compound & symmetry & system & method & remark & result \\
\hline
IrSi & Pnma & interstitial N, under 1 bar of N2, if no compound forms & r2SCAN+rVV10 on rescaled r2SCAN geometries & not checked against measurements & log10 of the solubility in N atoms per host atom (100 °C) -27.7; log10 of the solubility in N atoms per host atom (400 °C) -17.6; log10 of the solubility in N atoms per host atom (800 °C) -12.8 \\
Al & Fm-3m & interstitial N, under 1 bar of N2, if no compound forms & RPBE on rescaled r2SCAN geometries & the same calculation in r2SCAN missed its lab check on heats of solution & log10 of the solubility in N atoms per host atom (800 °C) -2.7 \\
Co & P6$_{3}$/mmc, no. 194 & N–vacancy complex, ferromagnetic phase exposed to N$_{2}$ at 1 bar, equilibrated vacancy population, in the absence of compound formation & PBEsol on rescaled RPBE geometries & not checked against measurements & log10 of the solubility in N atoms per host atom (100 °C) -26.9; log10 of the solubility in N atoms per host atom (400 °C) -16.5; log10 of the solubility in N atoms per host atom (800 °C) -11.7 \\
TaC & Fm-3m & interstitial N, under 1 bar each of NH3 and H2, if no compound forms & r2SCAN+rVV10 on rescaled r2SCAN geometries & not checked against measurements & log10 of the solubility in N atoms per host atom (100 °C) -59.4; log10 of the solubility in N atoms per host atom (400 °C) -32.3; log10 of the solubility in N atoms per host atom (800 °C) -19.5 \\